First-principles data

Q: What does ωB97M-V//ωB97X-D3(BJ) give for the gas-phase dissociation AlH(SiH3)⁻ → AlH + SiH3⁻ (remark: not checked against measurements)?
A: The dissociation energy (T = 0 K) is 1.51 eV.

Task: estimate the r2SCAN+rVV10 result for Al-substituted polar orthorhombic ZrO$_2$ with Al on 6.25% of cation sites and 1.56% of the O sites vacant to compensate it (film orientation (001), +2% biaxial strain, Zr$_{30}$Al$_2$O$_{63}$ simulation cell, one quasi-random structure) (remark: the polar phase is strongly distorted).
Answer: cell volume per cation 34.56 Å^3, mean anion polar displacement (fluorite reference) 0.203 Å and mean in-plane stress (tensile positive) 7.2 GPa

Task: estimate the r2SCAN+rVV10 result for one Ne atom in TiO$_2$ in the amorphous state (most favorable site in one cell, center to nearest glass atom 2.58 Å before insertion, shortest contact after insertion 2.65 Å for Ne–O) (remark: not checked against measurements; a learned potential made the glass).
Answer: ΔE$_{sol}$ (free gas → dissolved state, negative if exothermic) -0.05 eV and E$_{sol}$(with ZPE) − E$_{sol}$(without ZPE) 0.02 eV

Task: estimate the DFT (r2SCAN) result for an interstitial O2 molecule in amorphous In-Ga-Zn oxide (In:Ga:Zn = 2:3:1) (charge -1, as a superoxide ion, with O bonded to Ga at 1.97 Å, and O bonded to Ga at 2.12 Å) (remark: a learned potential made the glass).
Answer: interatomic distance in the O–O bond 1.330 Å, highest harmonic frequency from a partial Hessian of the defect atoms only 1108 1/cm and average partial charge of that oxygen from Bader analysis -0.42 e